[MACE-MPA-0 (machine-learned potential)] Sr2H3NO6 in P-62m, No. 189: ΔEf = -1.73 eV atom⁻¹
[PET-OMat-S (machine-learned potential)] NbMo2N3 in P-6m2, No. 187, +1% biaxial strain in the (10-10) plane, other dimensions held: E_strained − E_unstrained = 5.343 meV per atom, mean in-plane stress (negative in compression) = 7.962 GPa
[DFT-PBE] Nb8AsP7 in C2, No. 5, +1.5% uniaxial strain along [100]: E_strained − E_unstrained = 3.936 meV per atom, uniaxial stress (tension positive) = 5.236 GPa
[DFT-PBE] MnCoSn2O6 in R3, No. 146 (remark: not the ground state): largest local magnetic moment (spin contribution) = 4.407 μB
[MACE-MPA-0+D3(BJ) (machine-learned potential)] wurtzite CuI: lowest q = 0 optical phonon frequency ν_opt (minus sign if imaginary) = 33.73 cm-1
[DFT-PBEsol] YNi2Si2 in I4/mmm, No. 139, -1% uniaxial strain along [001]: density of electronic states g(E) within roughly 0.2 eV on either side of the Fermi level = 0.594 states/eV per atom, E_strained − E_unstrained = 0.618 meV per atom, uniaxial stress (tension positive) = -1.685 GPa
[WC] TaNbCo6 in P-6m2, No. 187: density of electronic states g(E) within roughly 0.2 eV on either side of the Fermi level = 0.966 states/eV per atom
[DFT-r2SCAN] GaB2Sb3 in P3m1, No. 156: ΔEf = 0.30 eV atom⁻¹